{"compound": "a-Zn₀.₆₆Al₀.₁₉Sn₀.₁₅O₁.₂₄₅", "method": "r2SCAN with HSE06's shift", "remark": "a learned potential made the glass", "n at 633 nm": 1.975}